Computed values

r2SCAN gives NaBaNb2O6(211) (space group Fm-3m, cubic) a WF of 2.9 eV.
r2SCAN gives MoH2 (space group Fm-3m) a resistivity ρ at 300 K of 22 μΩ cm.
G0W0 from r2SCAN (with r2SCAN's spin-orbit coupling added) predicts that HgGe3Si4As2 (space group C2) has a smallest direct bandgap in single-shot GW (G₀W₀) with spin–orbit effects of 1.42 eV and a calculated direct QP gap minus fundamental QP gap (G_0W_0, SOC included) of 0.23 eV.
r2SCAN predicts that CoV2Se4 (space group C2/m, monoclinic) has a shear modulus of 44 GPa and an E-modulus of 109 GPa.
r2SCAN+rVV10 predicts that Tm3Ag3Sb4 (space group I-43d, cubic) has a compression modulus of 82 GPa.
HSEsol predicts that CaLa2Se4 (space group I-42d, tetragonal) (remark: without LO-TO splitting) has a highest phonon wavenumber at q = 0 (without LO–TO splitting) of 189 cm^-1.
r2SCAN with the gap of HSE06, with independent particles predicts that Ag2Zn2GeSiTe6 (space group P21, monoclinic) has a maximum principal index of refraction at λ = 1550 nm of 3.07.
r2SCAN+rVV10, from the optical spectrum gives SiC9 (space group Pnnm, orthorhombic) a ħω_p (Drude) of 2.83 eV.